Calculated properties

| Formula | Symmetry | Theory | Result |
|---|---|---|---|
| WPdAu | P4/nmm | r2SCAN meta-GGA | bare Drude plasma energy 6.00 eV; lowest principal unscreened plasma frequency 4.06 eV; lowest plasmon excitation energy 21.01 eV; plasmonic quality factor −ε_1/ε_2 at 633 nm 0.39; solar energy absorption of an opaque layer 34 %; visible light transmission (VLT) through a 10 nm film 20 % |
| Sc4Ir3Zn | R-3m | r2SCAN meta-GGA | bare Drude plasma energy 3.90 eV; lowest principal unscreened plasma frequency 3.77 eV; lowest plasmon excitation energy 13.36 eV; plasmonic quality factor −ε_1/ε_2 at 633 nm 0.51; solar energy absorption of an opaque layer 41 %; visible light transmission (VLT) through a 10 nm film 37 % |
| Sr2Ga3Si | P-6m2 | r2SCAN meta-GGA | bare Drude plasma energy 3.53 eV; lowest principal unscreened plasma frequency 1.58 eV; lowest plasmon excitation energy 12.21 eV; solar energy absorption of an opaque layer 56 %; visible light transmission (VLT) through a 10 nm film 41 %; width of the hyperbolic region 0.00 eV |
| PrRh2B2C | I4/mmm | r2SCAN meta-GGA | bare Drude plasma energy 4.65 eV; lowest principal unscreened plasma frequency 4.30 eV; lowest plasmon excitation energy 14.16 eV; solar energy absorption of an opaque layer 46 %; visible light transmission (VLT) through a 10 nm film 25 %; width of the hyperbolic region 0.00 eV |